the reaction Ir(acac)2* → Ir(CH3C(O)CC(CH3)O)(acac)* + H* on Ir(211), acac: acetylacetonate by rev-vdW-DF2 (remark: this method puts whole depositions too far uphill) → ΔE_rxn (species adsorbed separately) -0.57 eV
bare Cu(111) slab, HfCl4 adsorbed on a full inhibitor layer of iodoethane (bound by EtI → C2H5* + I*; 2.7 per nm²), 1.48 nm² cell by r2SCAN+rVV10 (remark: not checked against measurements; the inhibitors move aside, over an unknown barrier) → molecular ΔE_ads (negative for binding) -0.52 eV